| Formula | Symmetry | Case | Functional | Remark | Result |
|---|---|---|---|---|---|
| monoclinic Si<sub>3</sub>B<sub>11</sub> | Cm | - | r2SCAN | - | energy above the lowest-energy combination of other phases 31 meV/atom; density of states at the Fermi energy 0.20 per eV per atom |
| Mo5SiP4 | P-6m2 | spin-orbit: if heavy | r2SCAN | - | phonon-limited resistivity at room temperature along the most conductive direction (r2SCAN, with any spin-orbit correction) 12.70 μΩ·cm; resistivity anisotropy ρ<sub>max</sub>/ρ<sub>min</sub> (r2SCAN, with any spin-orbit correction) 1.43; electrical resistivity due to phonon scattering at 77 K in the Ziman approximation, using r2SCAN with any correction for spin-orbit interaction 1.44 μΩ·cm; relative increase in electron-phonon resistivity with temperature at room temperature in r²SCAN (spin-orbit correction included, if any) 0.409 % per K; τ<sub>Drude</sub> (300 K, r2SCAN, SOC-corrected where applicable) 12.7 fs; ħω_p (r2SCAN, incl. any SOC correction) 4.93 eV |
| rhombohedral SnAu<sub>4</sub> | R-3m | - | r²SCAN+rVV10 | - | ρ 14.99 g/cm^3; cohesive energy per atom 3.69 eV atom⁻¹; density of states at the Fermi energy 0.34 per eV per atom |
| rhombohedral InTlO<sub>2</sub> | R-3m | - | r²SCAN+rVV10 | - | modulus of rigidity 43 GPa; Young's modulus 114 GPa |
| Ca2FePdH6 | C2/m | - | Boltzmann transport at a constant relaxation time (r²SCAN's bands fitted to HSE06's, with spin-orbit coupling) | - | conductivity mass for p-type doping of 10²¹ cm⁻³ at 600 K 3.05 m_e; S (p-type, 10²¹ cm⁻³, 600 K, constant τ) 170 μV/K; best-to-worst-axis S²σ ratio at 600 K, at the electron concentration that maximises the best-axis S²σ 1.1; p-type PF_best/PF_worst at 600 K and the optimal doping for the best axis 2.7; N<sub>v</sub>*K* at 600 K for an electron density of 10²¹ cm⁻³ 2.8; p-type Fermi surface complexity factor N<sub>v</sub>*K* (10²¹ cm⁻³, 600 K) 1.3 |
| tetragonal Pd<sub>4</sub>Lu<sub>5</sub>La<sub>2</sub> | I4/mmm | - | r2SCAN | - | ρ 9.99 g/cm^3; energy above the lowest-energy combination of other phases 35 meV/atom; cohesive energy per atom 4.84 eV atom⁻¹; density of states at the Fermi energy 0.74 per eV per atom |
| monoclinic Ti<sub>3</sub>Ca<sub>2</sub>O<sub>8</sub> | C2/m | - | PBE0, of the electrons alone, at long wavelengths | - | refractive index anisotropy (Δn) 0.273; n 2.013 |
| rock-salt scandium bismuthide | Fm-3m | - | PBEsol | - | room-temperature resistivity 18 μΩ·cm |
| cubic Ru<sub>3</sub>PaC | Pm-3m | - | r²SCAN+rVV10 | - | modulus of rigidity 85 GPa; Young's modulus 231 GPa |
| orthorhombic TaDyON<sub>2</sub> | Pna2<sub>1</sub> | - | r2SCAN | 4f levels left out | calculated band gap 1.9 eV |
| trigonal Zn<sub>2</sub>Pt<sub>2</sub>Ca<sub>2</sub>SrP<sub>4</sub> | P-3m1 | - | r2SCAN | - | ρ 6.09 g/cm^3; energy above the lowest-energy combination of other phases 25 meV/atom; cohesive energy per atom 4.13 eV atom⁻¹; density of states at the Fermi energy 0.25 per eV per atom |
| YOsGe | Pnma | - | r2SCAN | - | formation enthalpy -0.6 eV atom⁻¹ |